compound  symmetry  case  method  energy of formation [eV]
CuMg2WO6  P21/c  neutral O vacancy, site 4e at 0.2 0.71 0.39, O-rich  r2SCAN  3.07
tetragonal NiCu₂Zn  P4/mmm, #123  neutral Ni-site vacancy, under nickel-rich conditions  r2SCAN  1.16
orthorhombic Ba₄BiInO₈  Cmmm, #65  neutral In-site vacancy, under indium-rich conditions  r2SCAN  7.72
monoclinic BaIr₂Si₂  P2₁/c, #14  neutral Ba-site vacancy, under barium-rich conditions  r2SCAN  3.70
monoclinic Ni₃PtSi₄  P2₁/m, #11  neutral Si-site vacancy, 2e (0.68, 0.25, 0.7), Si-rich environment  r2SCAN  1.25
hexagonal ScCuGe  P6̄2m, #189  neutral Sc-site vacancy, under scandium-rich conditions  r2SCAN  3.36
MgZn3Se4  P-43m  neutral Se vacancy, Se-rich  r2SCAN  3.97
rhombohedral RbLaO₂  R3̄m, #166  neutral O-site vacancy, under oxygen-rich conditions  r2SCAN  6.76
DyOs2Si2  I4/mmm  neutral Os vacancy, Os-rich  r2SCAN  1.95
α-Cu3V2O8  P-1  neutral O vacancy, site 2i at 0.31 0.64 0.17, O-rich  r2SCAN  2.77
rhombohedral CdAlAsSe  R3m, #160  neutral As-site vacancy, under arsenic-rich conditions  r²SCAN+rVV10  4.02
Ba3Y2Cu2PtO10  C2/m  neutral O vacancy, site 8j at 0.02 0.28 0.72, O-rich  r2SCAN  3.00